SiO<sub>2</sub>(110) (rutile type)–Ir(111) interface | r2SCAN+rVV10 with HSE06 band edges | electron barrier: 3.30 eV
β-Ta<sub>2</sub>N(10-10)/bixbyite Lu<sub>2</sub>O<sub>3</sub>(100) interface | r2SCAN+rVV10 with HSE06 band edges (remark: this method failed a lab check: a barrier's change between two metals on one substrate) | electron barrier: 1.47 eV | hole barrier: 4.24 eV
interstitial H at the Al(001)/Si(001) interface, 1.69·10¹⁴ at./cm² | hybrid DFT (HSE06) (remark: an idealized interface; the same calculation in r2SCAN failed its lab check) | electron barrier: 0.87 eV | hole barrier: 0.28 eV
In substituting for Si at the C49-TiSi<sub>2</sub>(021)/Si(110) interface, 1.19·10¹⁴ at./cm² | DFT (r2SCAN) (remark: a lone dopant may differ; an idealized interface; this method failed its lab check) | electron barrier: 0.30 eV | hole barrier: 0.48 eV